| compound | method | result |
|---|---|---|
| Al0.75Ga0.25As0.875P0.125/In0.1875Al0.8125As0.3125P0.6875, (001) orientation, at the in-plane lattice constant of GaAs0.3125P0.6875 | HSE06+SOC | CBO (In0.1875Al0.8125As0.3125P0.6875 relative to Al0.75Ga0.25As0.875P0.125) -0.131 eV; VBO (Al0.75Ga0.25As0.875P0.125 relative to In0.1875Al0.8125As0.3125P0.6875) 0.315 eV; calculated bandgap of Al0.75Ga0.25As0.875P0.125 1.76 eV; calculated bandgap of In0.1875Al0.8125As0.3125P0.6875 1.94 eV |
| AlGaSb (12.5% Al)/InAs, (001) orientation, at the in-plane lattice constant of AlAs0.125Sb0.875 | HSE06+SOC | CBO (InAs relative to Al0.125Ga0.875Sb) -0.977 eV; VBO (Al0.125Ga0.875Sb relative to InAs) 0.530 eV; calculated bandgap of Al0.125Ga0.875Sb 0.721 eV; calculated bandgap of InAs 0.274 eV |
| In0.125Al0.8125Ga0.0625As0.0625P0.9375/AlP, (001) orientation, at the in-plane lattice constant of In0.125Al0.8125Ga0.0625As0.0625P0.9375 | HSE06+SOC | CBO (AlP relative to In0.125Al0.8125Ga0.0625As0.0625P0.9375) -0.171 eV; VBO (In0.125Al0.8125Ga0.0625As0.0625P0.9375 relative to AlP) 0.145 eV; calculated bandgap of In0.125Al0.8125Ga0.0625As0.0625P0.9375 2.15 eV; calculated bandgap of AlP 2.13 eV |
| In0.4375Ga0.5625As0.625Sb0.375/In0.5Al0.5As0.3125P0.6875, (001) orientation, at the in-plane lattice constant of InP | HSE06+SOC | CBO (In0.5Al0.5As0.3125P0.6875 relative to In0.4375Ga0.5625As0.625Sb0.375) 0.516 eV; VBO (In0.4375Ga0.5625As0.625Sb0.375 relative to In0.5Al0.5As0.3125P0.6875) 0.891 eV; calculated bandgap of In0.4375Ga0.5625As0.625Sb0.375 0.404 eV; calculated bandgap of In0.5Al0.5As0.3125P0.6875 1.81 eV |